Calculated properties

Within DFT (PBEsol), Cl diffusion along the Σ5 (210)[001] symmetric tilt grain boundary in fcc Au (remark: the same calculation in r2SCAN missed its lab check) is found to have a relative energy of substitutional Cl, referenced to the most stable Cl state there of 0.03 eV, an energy of the Cl–vacancy complex on Au sites above the most stable Cl configuration there of 0.00 eV and a Cl interstitial(cy) energy relative to the Cl ground-state configuration there of 0.42 eV.
Cl diffusion along the coincidence interface of Ir(111) with Ti-terminated TiN(111) (matched at 16:13 surface cells, rotated by 13.9°, TiN strained by 0.8% and 0.8%) was studied in DFT (PBEsol) (remark: the same calculation in r2SCAN missed its lab check; an idealized interface), where its relative energy of substitutional Cl, referenced to the most stable Cl state there equals 0.47 eV, its energy of the Cl–vacancy complex on Ir sites above the most stable Cl configuration there equals 0.00 eV and its Cl interstitial(cy) energy relative to the Cl ground-state configuration there equals 1.99 eV.